{"formula": "elementary step HCOOH* → HCOO* + H* on Ru(10-15) precovered with 1.8 cyclopentadienyl groups per nm²", "case": "supercell area of 1.69 nm²", "xc": "harmonic transition-state theory on optB88-vdW//rev-vdW-DF2", "remark": "the same calculation in rev-vdW-DF2 missed its lab check on clean surfaces' barriers; any barrier to entering the layer is left out", "log₁₀ of the reaction probability per gas-surface collision at 300 °C, without blocking by the layer": 0.0}
{"formula": "NH3* → NH2* + H* on Mo(321) already carrying 6.3 × 10¹⁴ I adatoms/cm²", "case": "supercell area of 1.11 nm²", "xc": "harmonic transition-state theory on rev-vdW-DF2", "remark": "this method missed its lab check on clean surfaces' barriers; the barrier may be too high, as the path starts above the reactants' lowest state; the layer rearranges into a higher form than its reference, and a lower one may exist; any barrier to entering the layer is left out", "log₁₀ of the reaction probability per gas-surface collision at 300 °C, without blocking by the layer": -3.1}
{"formula": "O2 dissociation (O2* → 2 O*) on Ir(111) with 7.8 preadsorbed CO per nm²", "case": "supercell area of 1.03 nm²", "xc": "harmonic transition-state theory on r2SCAN+rVV10//rev-vdW-DF2", "remark": "the same calculation in rev-vdW-DF2 missed its lab check on clean surfaces' barriers; any barrier to entering the layer is left out", "log₁₀ of the reaction probability per gas-surface collision at 300 °C, without blocking by the layer": 0.0}
{"formula": "the reaction Rh(EtCp)(cod)* → Rh(cyclo[C(CHCH3)CHCHCHCH])(cod)* + H* on Rh(111) precovered with 10.2 H per nm²", "case": "1.57 nm² cell, cod: 1,5-cyclooctadiene", "xc": "harmonic transition-state theory on RPBE//rev-vdW-DF2", "remark": "any barrier to entering the layer is left out; may be too fast, as any rise to the separated fragments isn't counted", "log₁₀ of the reaction probability per gas-surface collision at 300 °C, without blocking by the layer": -16.2}